First-principles data

triclinic Cs2TlTiCl6 (space group No. 2)
functional: r2SCAN+U+rVV10
saturation magnetization: 0.037 T

hexagonal CuNiO2 (space group No. 194)
functional: r2SCAN+U
saturation magnetization: 0.28 T
electron spin polarisation at εF: 100 %

tetragonal Fe5GaAl2 (space group No. 139)
functional: DFT (r2SCAN)
saturation magnetization: 1.40 T
electron spin polarisation at εF: -44 %

monoclinic Fr2KCu2Cl6 (space group No. 12)
functional: r2SCAN+rVV10
saturation magnetization: 0.033 T
electron spin polarisation at εF: -100 %